Simulation summary

Compound	Space group	System	Method	Result
Sb2SeTe2	R3m, no. 160	2D form, 2 layers thick	optB88-vdW	cleavage energy 0.5 J/m2
ScYO3	R3c	neutral Sc vacancy, 30-atom cell	GGA-PBEsol	mean outward shift of the defect site's first shell of neighbours 0.201 Å; largest shift of a host atom 0.214 Å
MoAl5	C2/c, no. 15	point defect Ge_{Al} (next to 10 Al and 2 Mo), 1 of 30 replaced	r²SCAN	lattice constant a 8.499 Å; lattice constant b 4.900 Å; lattice constant c 9.196 Å; mean distance from the doped site to its 12 nearest neighbours 2.789 Å; change in volume per atom 0.074 %
WTiMoS6	Cm, no. 8	2D form, 1L	PBE+D3(BJ)	calculated band gap 0.3 eV
Pb2ZrTiO6 (PZT 50/50)	Pmm2, no. 25	point defect N_{O} (next to 2 Zr), N doping level: 16.7%	r²SCAN	net spin moment of the cell 0.981 μB; largest spin moment on one atom 0.540 μB
PdTeSe(11-20) slab	P3m1, no. 156	slab thickness = 3.9 Å	GGA-PBEsol	surface energy 0.6 J/m2
GeSb2Te4	-	sheet	DFT-LDA	calculated widest gap near the Fermi level 0.238 eV; calculated gap between filled and empty levels 0.238 eV
Li4Zn4As3P	P-43m, no. 215	-	PET-OMAD-S (machine-learned potential)	energy of formation -0.5 eV/atom